- RhZn2Ga (P4/mmm): r2SCAN DOS within ~0.4 eV of E_F 0.374 states/eV per atom
- chalcopyrite AgInS2 (I-42d), Hg substituting for In (HgIn), 1 out of 10: SCAN+rVV10 calculated largest gap near E_F 0.641 eV, calculated HOMO-LUMO gap 0.000 eV [expt.: undoped AgInS2 (chalcopyrite, I-42d): band gap = 1.9 eV (298 K, low-temperature form)]
- K2ScRuO6 (Fm-3m), Ba substituting for K (BaK), 1 out of 8: TPSS (remark: doubtful: it includes the strain energy of another functional's geometry) ΔE_sub -4.18 eV
- L12 TiPt3: HSE12s DOS within ~0.4 eV of E_F 0.372 states/eV per atom
- Zn8SeTe7 (Pmm2): WC (remark: doubtful: it includes the strain energy of another functional's geometry) ΔE_f -0.43 eV per atom
- Y8CuAs3Te4 (R-3m), Se substituting for Te (SeTe) (site 1 of 2), 1 out of 8: PBEsol (remark: doubtful: it includes the strain energy of another functional's geometry) ΔE_sub -0.70 eV
- Ca2AgZn4Ge3 (P-4m2), neutral Ag on the Zn site (AgZn) (site 3 of 3), 30-atom simulation cell, with respect to the elemental phases: PBEsol formation energy E_f 0.30 eV
- CsCl-type FeSi, Ta substituting for Fe (TaFe), 1 out of 16: PET-OMat-S (machine-learned potential) ΔE_sub 2.81 eV
- TaNb3Pt5 (Imm2): PBEsol DOS within ~0.4 eV of E_F 0.907 states/eV per atom, excess enthalpy over a mechanical mixture of I4/mmm Ta4Pt5 and I4/mmm Nb4Pt5 -1.993 meV atom⁻¹
- CoPtCu2 (P4mm), (110) surface, 5.6 Å film: r2SCAN DOS within ~0.2 eV of E_F 0.697 states/eV per atom, spin polarization around the Fermi energy -48.31 %, largest local magnetic moment (spin contribution) 2.128 μB
- Sr2SiS4 (P2_1/m), I substituting for S (IS) (site 2 of 3), 1 out of 16: HSE06 ΔE_sub 1.74 eV
- MgHfAs2(11-20) slab (R-3m), 11.4 Å thick film: PBEsol surface energy σ 1.15 J m⁻²